DFT-r2SCAN predicts that Zn at the (21-31) twin boundary in hcp Ru (one solute atom per 0.93 nm²) (remark: not checked against measurements; the host has moments that may be an artifact) has a free-surface segregation energy, ΔE_seg^FS, relative to substitutional solute in bulk Ru, for the lowest-energy site on either fracture surface (negative = segregation favored) of -1.89 eV.
DFT-r2SCAN gives Cr at the coincidence interface of Ru(0001) with Ta-terminated WC-type TaN(0001) (one solute atom per 1.01 nm², matched at 16:13 surface cells, rotated by 13.9°, TaN strained by 2.2% and 2.2%) (remark: not checked against measurements; an idealized interface, with no sites tried inside the TaN; the host has moments that may be an artifact; the conductor would break within itself first) an E_seg^FS, solute from a bulk substitutional site in Ru to the Ru fracture surface (negative = binding) of -0.40 eV.
DFT-r2SCAN gives interfacial Sn in the Ru(0001)/Ti-TiN(111) coincidence interface (Ti-terminated TiN) (A = 1.01 nm² per solute, coincidence lattice of 16:13 surface meshes, azimuthal rotation 13.9°, TiN strained by 0.3% and 0.3%) (remark: not checked against measurements; an idealized interface, with no sites tried inside the TiN; the conductor would break within itself first) an E_seg^FS, solute from a bulk substitutional site in Ru to the Ru fracture surface (negative = binding) of -2.49 eV.